Simulation summary

- Cs4Au2AsSb (space group Amm2), neutral arsenic-on-antimony antisite defect, 32-atom supercell, referenced to the pure elements: DFT (r2SCAN) energy of formation 0.10 eV
- Cd3SSe2 (space group P63mc), neutral Cd vacancy (next to 4 Se), 48-atom cell, from the pure elements: DFT (r2SCAN) (remark: doubtful) energy of formation 3.83 eV
- Sc3Ni8Sn intermetallic (space group Cm), neutral scandium-on-nickel antisite defect (site 2 of 4), 36-atom supercell, referenced to the pure elements: DFT (r2SCAN) energy of formation 1.32 eV
- HfSnS2Te2 (space group P-3m1), neutral sulfur vacancy, 24-atom supercell, referenced to the pure elements: vdW-DF2 energy of formation 0.92 eV
- magnesium cadmium zinc selenide MgCdZnSe3 (space group P63mc), neutral hydrogen in an interstitial position, 36-atom supercell, referenced to the pure elements: DFT (PBEsol) energy of formation 1.87 eV
- KSb4F13 (space group I-4), neutral fluorine vacancy (site 3 of 4), 36-atom supercell, referenced to the pure elements: r²SCAN+D3(BJ)-ATM (remark: doubtful: it includes the strain energy of another functional's geometry) energy of formation 4.81 eV
- PtAu3Ag4 (space group P-1), neutral Pt vacancy, 32-atom cell, from the pure elements: DFT (PBEsol) energy of formation 1.23 eV
- PtAu2 (space group I4/mmm), neutral Pt vacancy, 27-atom cell, Au-rich: DFT (PBEsol) energy of formation 0.85 eV
- Ti3VGeSi7 (space group P2), neutral titanium vacancy (next to 10 Si), 36-atom supercell, referenced to the pure elements: DFT (r2SCAN) energy of formation 3.99 eV
- Zr4C3P (space group P63/mmc), neutral hydrogen in an interstitial position, 48-atom supercell, referenced to the pure elements: DFT (r2SCAN) energy of formation 0.84 eV
- OsCd2C6N6 (space group P-31m), neutral cadmium vacancy, 30-atom supercell, referenced to the pure elements: MACE-MPA-0+D3(BJ) (machine-learned potential) energy of formation 2.88 eV
- gallium aluminum antimonide GaAlSb2 (space group C222), neutral antimony vacancy (site 2 of 2), 24-atom supercell, referenced to the pure elements: SCAN+rVV10 (remark: doubtful: it includes the strain energy of another functional's geometry) energy of formation 3.38 eV
- scandium palladium telluride Sc2Pd8Te (space group P4/mmm), neutral hydrogen in an interstitial position, 33-atom supercell, referenced to the pure elements: SG4 (remark: doubtful: it includes the strain energy of another functional's geometry) energy of formation -0.09 eV
- Ta4MoCr intermetallic (space group P4/mmm), neutral tantalum-on-chromium antisite defect, 24-atom supercell, referenced to the pure elements: DFT (r2SCAN) energy of formation 0.18 eV
- Ga7N2P2As3 (space group P1), neutral gallium vacancy (site 4 of 7), 28-atom supercell, referenced to the pure elements: rMS-RPBEl (remark: doubtful: it includes the strain energy of another functional's geometry) energy of formation 2.64 eV
- hafnium platinum selenide Hf3PtSe8 (space group C2/m), neutral hafnium vacancy (site 1 of 2), 36-atom supercell, referenced to the pure elements: MACE-MPA-0+D3(BJ) (machine-learned potential) energy of formation 5.78 eV
- MgSc2Sn2 intermetallic (space group P4/mbm), neutral scandium-on-tin antisite defect, 30-atom supercell, referenced to the pure elements: DFT (r2SCAN) energy of formation 2.42 eV
- gold tin telluride AuSn3Te4 (space group R3m), neutral tellurium-on-gold antisite defect, 32-atom supercell, referenced to the pure elements: r²SCAN+SOC (remark: doubtful: it includes the strain energy of another functional's geometry) energy of formation 0.60 eV
- FeTi2O5 (space group Cmcm), neutral O interstitial, 48-atom cell, from the pure elements: hybrid DFT (HSE06) (remark: doubtful: it includes the strain energy of another functional's geometry) energy of formation 0.97 eV
- Pt3Pd3Ge2Si (space group P3), neutral Pt vacancy, 27-atom cell, from the pure elements: PET-OMat-S (machine-learned potential) energy of formation 1.12 eV
- potassium tantalum bismuth oxide K4Ta3BiO12 (space group Im-3m), neutral potassium vacancy, 40-atom supercell, referenced to the pure elements: DFT (r2SCAN) energy of formation 5.00 eV
- Sc6As2Te3Se (space group C2/m), neutral selenium-on-arsenic antisite defect, 36-atom supercell, referenced to the pure elements: DFT (PBEsol) energy of formation -0.33 eV
- calcium yttrium silver sulfide Ca3Y3AgS8 (space group R-3m), neutral yttrium vacancy, 30-atom supercell, referenced to the pure elements: DFT-LDA (remark: doubtful: it includes the strain energy of another functional's geometry) energy of formation 5.67 eV
- BaAg2SiSTe3 (space group P1), neutral silver vacancy (site 2 of 2), 32-atom supercell, referenced to the pure elements: hybrid DFT (HSE06) (remark: doubtful: it includes the strain energy of another functional's geometry) energy of formation 0.61 eV